Computed values

Crystal & Symmetry & System & Theory & Remark & Result & measured \\
\hline
AgNiAl(110) slab & I4mm & slab thickness = 8.5 Å & r2SCAN & - & electronic density of states near the Fermi level (within about 0.2 eV) 0.435 states/eV per atom & - \\
CoNi3GeSi3 & Imm2 & - & PBEsol & - & V/N 11.6 Å³ per atom & - \\
C & - & Li_C center in a sheet, sublattice concentration 1/32 & PBE & doubtful & vacuum work function 3.38 eV & - \\
Hf3Ge2 & P4/mbm & - & PBE & - & electronic density of states near the Fermi level (within about 0.4 eV) 0.629 states/eV per atom & - \\
β-TaNO & P21/c & (001) surface, 5.2 Å film & r2SCAN & - & mean nearest-neighbour distance 1.917 Å; slab thickness between the outermost nuclei 4.523 Å; shortest interatomic distance 1.897 Å & - \\
GaAlPN & I2_12_12_1 & - & WC & - & E_f -0.60 eV/atom & - \\
Si2GeC & I2_12_12_1 & - & GFN1-xTB (tight binding) & - & G_VRH 61.64 GPa; Young's modulus (Voigt–Reuss–Hill average) 157.4 GPa; alloy formation enthalpy from the P-4m2 parent compounds Si3Ge and GeC3 9.482 meV atom⁻¹ & - \\
MnSbS2Br & C2/m & (010) surface, 5.7 Å film & PBE & - & maximum local spin moment 4.628 μ_B & - \\
Co2TiSnO6 & R3 & - & LDA & doubtful: it includes the strain energy of another functional's geometry & alloy formation enthalpy from the R-3 parent compounds CoTiO3 and CoSnO3 33.94 meV atom⁻¹ & - \\
MnFeTe2 & P-3m1 & (11-20) surface, 4.1 Å film & PBEsol & - & surface energy γ 0.61 J/m² & - \\
rock-salt ZrN(110) slab & Fm-3m & slab thickness = 9.7 Å & AM05 & - & electronic density of states near the Fermi level (within about 0.2 eV) 0.307 states/eV per atom & - \\
ZrSiO4 & Imm2 & - & r2SCANh & - & calculated largest energy gap near the Fermi level 6.272 eV; calculated occupied-unoccupied gap 6.272 eV & ZrSiO4 (body-centred tetragonal, I41/amd): band gap 6.5 eV (approximate experimental value) \\
Ba3GeO5 & I4/mcm & Va_Ba[0] center (8-fold site), simulation box of 36 atoms & r2SCAN & doubtful & total spin magnetic moment of the cell 2 μ_B & - \\
AgBP2S6 & C2 & - & rVV10 & - & average electron effective mass 0.93 m_e & - \\
TiSiO4(110) slab & Imm2 & slab thickness = 4.9 Å & PET-OMAD-S+D3(BJ) (machine-learned potential) & - & surface energy γ 1.34 J/m² & - \\
MgScPtSi & P6_3mc & - & MACE-MPA-0 (machine-learned potential) & - & G_VRH 52.59 GPa; Young's modulus (Voigt–Reuss–Hill average) 138.1 GPa; elastic modulus C11 214.5 GPa; elastic modulus C12 128.0 GPa; elastic modulus C13 61.96 GPa; elastic modulus C33 192.9 GPa & - \\